Relaxed structures from a DFT study of these cases:
- an N vacancy with added H near the interface of SiO2 on the polar faces of GaN
- an N vacancy near the interface of SiO2 on the polar faces of GaN

They can include metastable forms and reference structures, such as a clean host or a free molecule. Learned potentials proposed many of the starting structures, and made any amorphous part.

A periodic cell (Ga79H7N74O73Si33, charge +1, net moment 1 μB), relaxed in r2SCAN:
266
Lattice="11.4786 0 0 -0.4415 11.4701 0 0.483 -0.349 25.1699" pbc="T T T"
N 2.311 8.846 0.434
N 8.468 7.198 0.504
N 4.601 11.111 0.601
N 9.393 4.176 0.696
N 6.257 4.879 0.744
N 3.232 5.732 0.714
N 0.13 6.481 0.703
N 5.418 8.009 0.682
N 1.9 0.458 0.846
N 1.027 3.461 0.836
N 10.719 9.559 0.82
N 7.729 10.353 0.843
N 10.328 1.178 0.895
N 7.199 1.92 0.887
N 4.121 2.719 0.965
Ga 8.024 5.428 1.247
Ga 10.264 7.731 1.234
Ga 4.079 9.346 1.208
Ga 3.728 0.88 1.343
Ga 11.143 4.736 1.33
Ga 1.89 7.061 1.254
Ga 7.205 8.546 1.31
Ga 1.038 10.087 1.309
Ga 6.764 0.108 1.377
Ga 8.984 2.415 1.406
Ga 2.776 3.994 1.429
Ga 5.006 6.202 1.363
Ga 0.574 1.699 1.488
Ga 5.889 3.183 1.516
Ga 9.464 10.882 1.485
N 1.908 7.043 3.247
N 10.262 7.77 3.234
N 4.098 9.314 3.219
N 6.757 0.115 3.344
N 3.687 0.889 3.333
N 11.176 4.718 3.293
N 8.074 5.486 3.253
N 4.995 6.253 3.313
N 7.194 8.532 3.273
N 1.028 10.066 3.279
N 0.592 1.671 3.413
N 8.957 2.411 3.364
N 5.878 3.188 3.437
N 2.783 3.974 3.367
N 9.425 10.832 3.414
Ga 9.409 4.21 3.886
Ga 3.223 5.768 3.942
Ga 0.13 6.518 3.885
Ga 8.517 7.263 3.899
Ga 5.418 8.048 3.915
Ga 2.355 8.812 3.923
Ga 10.751 9.532 3.94
Ga 1.921 0.371 3.957
Ga 10.299 1.156 4.006
Ga 7.196 1.894 3.998
Ga 4.095 2.675 4
Ga 1.018 3.465 3.98
Ga 6.322 4.992 3.957
Ga 7.64 10.311 3.961
Ga 4.548 11.075 3.954
N 9.435 4.185 5.831
N 1.904 0.372 5.919
N 7.176 1.913 5.945
N 1.023 3.448 5.918
N 6.333 5.004 5.937
N 3.242 5.759 5.898
N 0.13 6.517 5.872
N 8.511 7.268 5.889
N 5.427 8.045 5.898
N 2.353 8.823 5.893
N 10.749 9.539 5.905
N 7.636 10.312 5.928
N 4.549 11.085 5.926
N 10.298 1.141 5.962
N 4.099 2.695 5.963
Ga 8.134 5.458 6.395
Ga 8.951 2.423 6.501
Ga 11.18 4.719 6.495
Ga 1.912 7.035 6.498
Ga 10.269 7.778 6.537
Ga 9.417 10.803 6.538
Ga 6.755 0.124 6.565
Ga 3.658 0.891 6.554
Ga 0.604 1.662 6.553
Ga 5.874 3.222 6.568
Ga 2.766 3.99 6.554
Ga 4.995 6.272 6.573
Ga 7.184 8.537 6.561
Ga 4.112 9.309 6.571
Ga 1.017 10.073 6.57
H 8.426 5.265 8.09
N 8.912 2.441 8.438
N 11.162 4.711 8.449
N 1.902 7.051 8.432
N 6.752 0.155 8.53
N 3.641 0.912 8.512
N 0.602 1.664 8.516
N 5.867 3.289 8.53
N 2.719 4.013 8.502
N 4.959 6.29 8.545
N 10.194 7.764 8.508
N 7.165 8.563 8.538
N 9.421 10.798 8.496
N 4.112 9.322 8.552
N 0.995 10.084 8.555
Ga 10.272 1.153 9.01
Ga 0.137 6.524 9.005
Ga 7.151 1.965 9.147
Ga 4.05 2.735 9.081
Ga 9.456 4.141 9.091
Ga 2.321 8.799 9.149
Ga 4.533 11.136 9.136
Ga 1.9 0.394 9.231
Ga 0.99 3.444 9.189
Ga 3.173 5.78 9.19
Ga 5.429 8.039 9.232
Ga 10.73 9.535 9.222
Ga 7.657 10.365 9.176
Ga 8.454 7.38 9.319
Ga 6.138 5.026 9.394
N 10.208 1.195 10.884
N 0.201 6.534 10.868
N 3.97 2.766 10.963
N 9.314 4.241 10.998
N 7.102 1.971 11.092
N 3.201 5.776 11.115
N 2.353 8.807 11.097
N 7.719 10.374 11.124
N 4.517 11.16 11.119
N 0.872 3.435 11.208
N 1.908 0.415 11.283
N 8.495 7.298 11.255
N 5.46 8.06 11.255
N 10.772 9.494 11.261
N 6.153 4.953 11.361
Ga 4.101 9.355 11.507
Ga 11.085 4.854 11.595
Ga 6.779 0.17 11.712
Ga 0.408 1.575 11.72
Ga 8.898 2.431 11.655
Ga 10.351 7.604 11.724
Ga 9.518 10.919 11.69
Ga 3.722 1.051 11.754
Ga 5.689 3.104 11.796
Ga 2.695 4.005 11.808
Ga 7.978 5.461 11.778
Ga 1.87 7.012 11.798
Ga 7.229 8.647 11.938
Ga 1.08 10.047 11.928
Ga 4.862 6.292 12.026
O 10.616 6.024 13.055
O 10.96 0.362 13.178
O 4.853 2.036 13.229
H 2.701 3.947 13.331
H 1.646 6.957 13.305
O 8.963 2.048 13.422
O 6.639 -0.132 13.454
O 8.188 5.244 13.55
O 7.385 8.965 13.717
O 1.463 9.795 13.668
O 4.778 6.409 13.836
Si 9.826 0.968 14.255
Si 9.59 5.57 14.255
Si 7.064 10.395 14.427
O 8.497 11.16 14.73
Si 4.94 2.437 14.835
O 6.042 3.647 14.87
O 3.123 8.095 14.935
O 10.139 4.269 15.002
Si 2.373 9.527 14.96
O 3.552 10.657 14.953
Si 3.899 6.697 15.167
O 9.586 6.852 15.241
O 3.489 2.929 15.335
O 2.794 5.501 15.347
O 10.582 1.699 15.475
O 0.974 3.516 15.721
O 6.101 10.277 15.733
O 5.418 1.219 15.767
Si 10.888 3.218 15.97
Si 2.484 4.036 15.963
O 7.348 5.862 16.008
Si 4.724 11.098 15.995
Si 6.763 4.333 16.162
O 1.522 9.63 16.313
Si 8.499 6.962 16.427
O 4.756 6.813 16.573
O 7.894 3.318 16.702
O 8.177 8.539 16.657
O 10.488 9.887 16.858
O 5.607 4.463 17.295
O 10.336 3.35 17.5
O 2.648 4.107 17.543
Si 0.48 9.617 17.521
Si 9.013 9.662 17.498
O 4.201 10.813 17.494
O 8.1 10.986 17.683
O 9.105 6.469 17.844
Si 5.257 5.947 17.877
Si 8.797 3.213 18.058
O 0.524 8.18 18.291
O 0.886 10.81 18.558
O 6.598 6.449 18.682
O 8.542 1.83 18.832
Si 2.743 4.869 18.947
Si 4.855 -0.166 19.026
Si 7.99 0.323 18.995
O 4.065 5.816 18.953
O 9.372 9.208 19.018
O 6.4 0.279 19.139
O 8.337 4.376 19.096
Si 8.131 5.985 19.054
O 1.45 5.81 19.194
O 3.97 1.172 19.283
Si 0.988 7.311 19.584
O 2.878 3.665 19.995
O 4.011 10.06 20.008
Si 1.178 -0.134 20.091
O 2.269 8.049 20.236
O 1.635 1.402 20.322
Si 3.113 2.104 20.308
O 8.129 11.085 20.341
O 8.6 6.638 20.444
Si 9.416 10.114 20.371
O 10.677 11.113 20.515
O 11.231 7.156 20.642
Si 2.864 9.378 20.94
O 1.666 10.457 21.075
Si 9.769 7.375 21.289
O 9.463 8.957 21.485
O 3.967 2.191 21.677
O 5.366 0.033 22.32
O 3.257 8.93 22.462
Si 4.847 1.468 22.8
O 9.67 6.747 22.81
O 5.741 8.948 23.401
O 4.933 4.459 23.503
O 11.076 4.578 23.535
O 1.135 7.638 23.497
O 6.063 2.226 23.575
O 9.788 2.212 23.617
O 8.379 4.41 23.634
O 2.338 5.025 23.558
O 6.981 6.546 23.648
O 1.138 1.18 23.725
O 7.8 -0.257 23.802
O 4.283 6.9 23.796
O 8.322 8.62 23.838
Si 2.302 8.692 23.768
O 9.925 10.633 23.821
Ga 5.612 10.689 23.763
Ga 0.775 5.89 23.905
Si 8.538 7.034 23.928
O 1.647 10.186 23.878
O 3.719 1.014 23.95
Si 9.806 3.754 24.036
Ga 6.617 3.994 23.954
Ga 10.872 0.875 24.083
Si 3.788 5.371 24.082
Si 5.744 7.547 24.076
Si 8.456 10.157 24.237
Si 2.327 0.266 24.251
H 7.641 1.537 25.031
H 1.528 3.053 24.982
H 11.148 9.335 24.973
H 4.685 2.393 25.119

A periodic cell (Ga79H7N74O73Si33, charge +2), relaxed in r2SCAN:
266
Lattice="11.4786 0 0 -0.4415 11.4701 0 0.483 -0.349 25.1699" pbc="T T T"
N 2.31 8.858 0.426
N 8.463 7.209 0.508
N 4.598 11.123 0.598
N 9.384 4.189 0.704
N 3.227 5.742 0.708
N 0.126 6.491 0.703
N 5.413 8.019 0.679
N 1.894 0.475 0.841
N 1.019 3.475 0.836
N 6.251 4.89 0.751
N 10.714 9.576 0.816
N 7.722 10.365 0.842
N 10.32 1.197 0.896
N 7.197 1.932 0.895
N 4.114 2.733 0.963
Ga 8.017 5.441 1.24
Ga 1.89 7.075 1.234
Ga 10.262 7.747 1.215
Ga 4.077 9.359 1.197
Ga 3.723 0.892 1.328
Ga 11.134 4.746 1.323
Ga 7.197 8.561 1.297
Ga 1.039 10.103 1.287
Ga 6.758 0.119 1.371
Ga 8.979 2.431 1.412
Ga 2.768 4.007 1.421
Ga 4.998 6.215 1.352
Ga 0.568 1.712 1.482
Ga 5.882 3.191 1.512
Ga 9.455 10.901 1.472
N 1.912 7.056 3.232
N 10.269 7.791 3.228
N 4.099 9.325 3.217
N 6.755 0.127 3.347
N 3.685 0.902 3.327
N 11.159 4.725 3.298
N 8.064 5.505 3.273
N 4.987 6.266 3.31
N 7.188 8.548 3.27
N 1.037 10.085 3.26
N 0.583 1.685 3.414
N 8.949 2.436 3.384
N 5.87 3.195 3.441
N 2.771 3.985 3.366
N 9.413 10.857 3.407
Ga 0.141 6.524 3.848
Ga 1.919 0.389 3.944
Ga 9.397 4.229 3.896
Ga 6.299 5 3.934
Ga 3.216 5.778 3.932
Ga 8.521 7.295 3.866
Ga 5.413 8.059 3.908
Ga 2.353 8.826 3.906
Ga 10.759 9.572 3.896
Ga 4.545 11.088 3.945
Ga 10.292 1.174 4.008
Ga 7.189 1.9 4.001
Ga 4.082 2.685 3.991
Ga 1.008 3.476 3.978
Ga 7.635 10.323 3.959
N 0.156 6.509 5.835
N 1.902 0.399 5.911
N 0.998 3.465 5.924
N 9.39 4.231 5.899
N 6.309 5.007 5.943
N 3.239 5.761 5.896
N 8.543 7.31 5.892
N 5.431 8.044 5.903
N 2.352 8.833 5.883
N 10.769 9.599 5.854
N 7.634 10.309 5.938
N 4.547 11.093 5.923
N 10.28 1.168 5.972
N 7.169 1.913 5.955
N 4.084 2.705 5.958
Ga 8.083 5.525 6.282
Ga 10.353 7.822 6.4
Ga 3.656 0.899 6.547
Ga 8.93 2.44 6.526
Ga 11.164 4.738 6.501
Ga 1.922 7.043 6.485
Ga 9.415 10.818 6.528
Ga 6.753 0.118 6.571
Ga 0.593 1.674 6.555
Ga 5.858 3.208 6.558
Ga 2.749 3.995 6.55
Ga 4.977 6.279 6.573
Ga 7.182 8.539 6.574
Ga 4.109 9.318 6.555
Ga 1.031 10.102 6.554
N 1.915 7.048 8.424
N 10.439 7.897 8.36
N 6.765 0.103 8.54
N 3.643 0.905 8.507
N 0.583 1.669 8.522
N 8.884 2.478 8.465
N 5.839 3.228 8.522
N 2.691 4.008 8.504
N 11.101 4.725 8.458
H 9.439 7.84 8.529
N 4.104 9.319 8.538
N 1.033 10.121 8.543
N 9.415 10.798 8.49
N 4.962 6.263 8.559
N 7.189 8.461 8.564
Ga 10.251 1.161 9.017
Ga 0.164 6.507 8.998
Ga 4.013 2.713 9.085
Ga 2.315 8.803 9.146
Ga 4.531 11.127 9.142
Ga 1.907 0.414 9.239
Ga 7.143 1.918 9.159
Ga 0.958 3.444 9.203
Ga 9.423 4.155 9.19
Ga 3.159 5.766 9.198
Ga 5.377 8.046 9.232
Ga 10.786 9.623 9.225
Ga 7.674 10.288 9.193
Ga 6.077 4.919 9.37
Ga 7.958 6.859 9.377
N 10.193 1.169 10.89
N 0.168 6.514 10.851
N 3.952 2.746 10.967
N 7.089 1.935 11.1
N 9.308 4.193 11.087
N 3.177 5.757 11.118
N 2.33 8.789 11.092
N 7.71 10.334 11.131
N 4.498 11.139 11.124
N 0.854 3.423 11.219
N 8.408 7.203 11.223
N 5.428 8.042 11.248
N 10.748 9.47 11.243
N 1.892 0.4 11.288
N 6.155 4.923 11.332
Ga 4.073 9.341 11.531
Ga 11.076 4.842 11.634
Ga 10.28 7.576 11.649
Ga 6.766 0.131 11.721
Ga 0.391 1.555 11.734
Ga 8.883 2.378 11.691
Ga 9.499 10.895 11.703
Ga 3.709 1.032 11.774
Ga 5.674 3.065 11.799
Ga 2.679 3.985 11.819
Ga 1.839 7 11.799
Ga 7.962 5.384 11.885
Ga 7.205 8.612 11.934
Ga 1.06 10.027 11.937
Ga 4.841 6.27 12.018
O 10.551 6.059 13.032
O 10.946 0.333 13.179
O 4.859 2.016 13.231
H 2.698 3.918 13.341
H 1.602 6.919 13.301
O 8.92 1.981 13.448
O 6.189 11.262 13.453
O 8.173 5.205 13.642
O 7.393 8.903 13.713
O 1.473 9.785 13.665
O 4.79 6.367 13.824
Si 9.812 0.921 14.276
Si 9.605 5.557 14.284
Si 7.065 10.331 14.435
O 8.499 11.095 14.73
Si 4.961 2.418 14.845
O 6.053 3.636 14.867
O 10.223 4.237 14.936
O 3.133 8.067 14.887
Si 2.384 9.502 14.958
O 3.561 10.633 14.952
Si 3.902 6.668 15.155
O 3.513 2.906 15.348
O 2.795 5.471 15.322
O 9.617 6.815 15.289
O 10.573 1.666 15.48
O 1.004 3.447 15.722
O 6.099 10.227 15.738
O 5.451 1.188 15.751
Si 10.911 3.187 15.959
Si 2.498 4.01 15.964
O 7.342 5.875 16.028
Si 4.734 11.072 15.997
Si 6.768 4.338 16.159
O 1.537 9.587 16.311
Si 8.505 6.959 16.451
O 4.748 6.794 16.563
O 8.194 8.541 16.645
O 7.914 3.333 16.684
O 10.504 9.886 16.853
O 5.609 4.454 17.29
O 10.345 3.36 17.476
O 2.651 4.118 17.54
Si 0.492 9.605 17.521
Si 9.027 9.663 17.492
O 4.203 10.808 17.494
O 8.112 10.985 17.67
Si 5.258 5.938 17.876
O 9.105 6.479 17.871
Si 8.809 3.217 18.046
O 0.523 8.172 18.295
O 0.905 10.801 18.549
O 6.595 6.438 18.688
O 8.555 1.83 18.809
Si 2.744 4.872 18.949
Si 4.865 -0.168 19.025
Si 8.001 0.325 18.982
O 4.065 5.819 18.951
O 9.378 9.205 19.012
O 6.411 0.278 19.125
O 8.344 4.37 19.093
Si 8.127 5.979 19.07
O 1.45 5.808 19.203
O 3.981 1.169 19.287
Si 0.989 7.309 19.59
O 2.884 3.665 19.989
O 4.025 10.056 20.007
Si 1.188 -0.134 20.08
O 2.268 8.05 20.241
O 1.638 1.404 20.307
Si 3.116 2.105 20.302
O 8.14 11.091 20.33
Si 9.422 10.114 20.363
O 8.594 6.628 20.464
O 10.689 11.104 20.506
O 11.23 7.155 20.649
Si 2.87 9.382 20.934
O 1.679 10.467 21.071
Si 9.768 7.377 21.291
O 9.457 8.959 21.483
O 3.96 2.201 21.678
O 5.365 0.046 22.313
O 3.258 8.94 22.462
Si 4.844 1.479 22.797
O 9.677 6.756 22.819
O 5.742 8.96 23.4
O 4.93 4.466 23.501
O 11.076 4.578 23.547
O 1.128 7.65 23.501
O 6.059 2.233 23.582
O 9.768 2.221 23.628
O 8.374 4.429 23.646
O 2.333 5.035 23.555
O 6.978 6.555 23.648
O 1.131 1.198 23.726
O 7.798 -0.243 23.804
O 4.28 6.909 23.792
O 8.32 8.628 23.844
Si 2.297 8.705 23.758
O 9.924 10.644 23.829
Ga 5.612 10.702 23.751
Ga 6.613 4.001 23.947
Ga 0.769 5.901 23.892
Si 8.535 7.041 23.925
O 1.639 10.198 23.878
O 3.718 1.022 23.95
Si 9.798 3.764 24.038
Ga 10.865 0.89 24.076
Si 3.784 5.38 24.072
Si 5.741 7.557 24.068
Si 2.321 0.281 24.242
Si 8.452 10.167 24.232
H 7.645 1.551 25.038
H 1.518 3.067 24.982
H 11.139 9.355 24.969
H 4.683 2.41 25.117

A periodic cell (Ga79H7N74O73Si33, charge +1, net moment 1 μB), relaxed in r2SCAN:
266
Lattice="11.4786 0 0 -0.4415 11.4701 0 0.483 -0.349 25.1699" pbc="T T T"
N 2.309 8.862 0.433
N 8.465 7.218 0.506
N 4.598 11.129 0.601
N 9.389 4.197 0.699
N 6.254 4.897 0.745
N 3.229 5.747 0.716
N 0.129 6.494 0.706
N 5.413 8.025 0.68
N 1.896 0.479 0.846
N 1.02 3.482 0.846
N 10.718 9.584 0.814
N 7.727 10.376 0.839
N 10.322 1.203 0.901
N 7.2 1.942 0.894
N 4.117 2.739 0.968
Ga 8.02 5.447 1.249
Ga 10.268 7.754 1.225
Ga 4.077 9.363 1.208
Ga 3.725 0.898 1.343
Ga 11.133 4.755 1.345
Ga 1.889 7.077 1.256
Ga 7.198 8.571 1.3
Ga 1.038 10.106 1.306
Ga 6.761 0.13 1.375
Ga 8.982 2.442 1.421
Ga 2.77 4.012 1.436
Ga 5.003 6.218 1.364
Ga 0.571 1.719 1.493
Ga 5.885 3.203 1.521
Ga 9.461 10.905 1.483
N 1.908 7.057 3.25
N 10.274 7.796 3.22
N 4.096 9.33 3.218
N 6.752 0.139 3.342
N 3.684 0.906 3.333
N 11.159 4.736 3.311
N 8.069 5.514 3.254
N 4.993 6.267 3.314
N 7.184 8.562 3.258
N 1.032 10.086 3.275
N 0.588 1.692 3.42
N 8.954 2.446 3.383
N 5.873 3.209 3.443
N 2.772 3.991 3.375
N 9.423 10.859 3.412
Ga 9.39 4.246 3.922
Ga 3.224 5.782 3.949
Ga 0.13 6.535 3.887
Ga 8.522 7.304 3.866
Ga 5.416 8.062 3.91
Ga 2.354 8.828 3.923
Ga 10.754 9.559 3.929
Ga 1.918 0.391 3.958
Ga 10.294 1.182 4.014
Ga 7.192 1.913 4.003
Ga 4.088 2.692 4.001
Ga 1.007 3.486 3.994
Ga 6.321 5.012 3.963
Ga 7.638 10.335 3.954
Ga 4.546 11.091 3.953
N 8.533 7.349 5.824
N 1.9 0.392 5.919
N 7.172 1.925 5.948
N 1.001 3.471 5.936
N 9.386 4.246 5.894
N 6.34 5.017 5.946
N 3.249 5.764 5.907
N 0.135 6.525 5.876
N 5.431 8.047 5.896
N 2.355 8.831 5.894
N 10.761 9.577 5.89
N 7.636 10.34 5.919
N 4.546 11.091 5.925
N 10.286 1.176 5.971
N 4.087 2.705 5.96
Ga 8.113 5.578 6.403
Ga 8.935 2.457 6.522
Ga 11.152 4.737 6.525
Ga 1.919 7.04 6.501
Ga 10.294 7.813 6.505
Ga 7.188 8.565 6.534
Ga 9.418 10.827 6.53
Ga 6.752 0.135 6.562
Ga 3.656 0.898 6.554
Ga 0.597 1.677 6.563
Ga 5.866 3.225 6.565
Ga 2.755 3.997 6.561
Ga 5.002 6.271 6.587
Ga 4.117 9.31 6.569
Ga 1.027 10.09 6.568
H 8.336 5.875 8.094
N 1.933 7.027 8.435
N 6.755 0.122 8.527
N 3.634 0.882 8.511
N 0.596 1.663 8.528
N 8.893 2.441 8.461
N 5.82 3.201 8.516
N 2.7 4.002 8.511
N 11.087 4.709 8.484
N 10.283 7.803 8.472
N 7.191 8.535 8.514
N 9.429 10.798 8.489
N 5.03 6.23 8.564
N 4.133 9.288 8.55
N 1.02 10.083 8.553
Ga 10.266 1.151 9.019
Ga 0.162 6.51 9.005
Ga 4.02 2.701 9.084
Ga 2.336 8.782 9.147
Ga 4.534 11.109 9.131
Ga 1.9 0.386 9.236
Ga 7.136 1.927 9.153
Ga 0.964 3.448 9.204
Ga 9.398 4.112 9.214
Ga 3.214 5.757 9.196
Ga 8.553 7.388 9.192
Ga 5.458 7.999 9.225
Ga 10.759 9.552 9.213
Ga 7.667 10.341 9.163
Ga 6.196 4.893 9.39
N 10.211 1.17 10.896
N 0.216 6.503 10.867
N 3.971 2.733 10.969
N 7.103 1.934 11.099
N 9.35 4.184 11.114
N 3.215 5.751 11.117
N 8.497 7.23 11.13
N 2.363 8.782 11.096
N 7.73 10.339 11.107
N 4.519 11.13 11.114
N 0.884 3.415 11.227
N 5.473 8.026 11.241
N 1.907 0.389 11.29
N 10.775 9.467 11.251
N 6.157 4.91 11.373
Ga 4.116 9.323 11.499
Ga 11.111 4.839 11.642
Ga 6.784 0.128 11.706
Ga 0.412 1.553 11.727
Ga 8.894 2.376 11.699
Ga 10.345 7.573 11.684
Ga 9.522 10.888 11.69
Ga 3.724 1.018 11.758
Ga 5.69 3.067 11.807
Ga 2.71 3.98 11.813
Ga 7.981 5.422 11.778
Ga 1.883 6.988 11.797
Ga 7.252 8.597 11.887
Ga 1.085 10.017 11.928
Ga 4.877 6.259 12.023
O 10.608 6.068 13.057
O 10.945 0.322 13.187
O 4.857 1.999 13.236
H 2.727 3.931 13.337
H 1.663 6.921 13.304
O 6.203 11.257 13.44
O 8.905 1.961 13.454
O 8.169 5.333 13.564
O 7.432 8.905 13.675
O 1.462 9.767 13.669
O 4.783 6.41 13.831
Si 9.811 0.908 14.274
Si 9.591 5.585 14.256
Si 7.077 10.318 14.411
Si 4.948 2.402 14.842
O 8.499 11.089 14.752
O 6.04 3.625 14.872
O 10.14 4.232 14.92
O 3.108 8.066 14.952
Si 2.369 9.503 14.964
O 3.553 10.629 14.953
Si 3.905 6.677 15.165
O 2.815 5.465 15.339
O 9.625 6.816 15.299
O 3.497 2.887 15.355
O 10.572 1.672 15.472
O 0.971 3.495 15.678
O 6.097 10.202 15.708
O 5.448 1.176 15.754
Si 10.882 3.204 15.928
Si 2.483 4.004 15.952
O 7.358 5.84 16.03
Si 4.74 11.056 15.984
Si 6.759 4.314 16.164
O 1.514 9.623 16.312
Si 8.506 6.941 16.453
O 4.766 6.795 16.569
O 7.888 3.294 16.698
O 8.176 8.52 16.655
O 10.478 9.884 16.856
O 5.6 4.442 17.294
O 10.333 3.368 17.457
O 2.607 4.088 17.536
Si 0.47 9.613 17.519
Si 9.002 9.652 17.493
O 4.226 10.79 17.49
O 8.077 10.967 17.677
Si 5.252 5.927 17.876
O 9.101 6.468 17.879
Si 8.806 3.203 18.043
O 0.514 8.177 18.291
O 0.877 10.808 18.552
O 6.588 6.419 18.699
O 8.572 1.814 18.814
Si 2.722 4.857 18.936
O 4.046 5.801 18.936
Si 4.857 -0.17 19.02
Si 7.988 0.319 18.989
O 9.364 9.201 19.014
O 6.397 0.297 19.14
O 8.34 4.355 19.092
Si 8.122 5.964 19.074
O 1.436 5.805 19.191
O 3.958 1.16 19.269
Si 0.98 7.307 19.583
O 2.867 3.656 19.984
O 4.012 10.057 20.005
Si 1.171 -0.139 20.086
O 2.264 8.044 20.231
O 1.629 1.396 20.319
Si 3.107 2.096 20.298
O 8.123 11.08 20.335
Si 9.409 10.108 20.366
O 8.59 6.613 20.467
O 10.671 11.104 20.511
O 11.223 7.153 20.642
Si 2.861 9.374 20.934
O 1.661 10.451 21.067
Si 9.763 7.37 21.294
O 9.45 8.951 21.48
O 3.967 2.192 21.662
O 5.356 0.041 22.323
O 3.252 8.93 22.457
Si 4.844 1.481 22.797
O 9.673 6.759 22.821
O 5.736 8.963 23.401
O 4.929 4.47 23.506
O 11.075 4.59 23.537
O 1.128 7.655 23.504
O 6.062 2.239 23.567
O 9.78 2.23 23.621
O 8.375 4.426 23.637
O 2.335 5.04 23.559
O 6.98 6.564 23.649
O 1.132 1.198 23.727
O 7.796 -0.239 23.797
O 4.281 6.912 23.795
O 8.321 8.639 23.839
Si 2.299 8.706 23.767
Ga 5.609 10.704 23.765
O 9.923 10.655 23.819
O 3.714 1.041 23.95
Ga 0.772 5.904 23.908
Si 8.535 7.052 23.932
O 1.656 10.206 23.875
Si 9.802 3.771 24.039
Ga 6.614 4.006 23.954
Ga 10.867 0.897 24.088
Si 3.784 5.384 24.084
Si 5.74 7.561 24.075
Si 8.454 10.177 24.234
Si 2.325 0.287 24.251
H 7.648 1.563 25.037
H 1.518 3.078 24.991
H 11.147 9.363 24.968
H 4.677 2.415 25.122
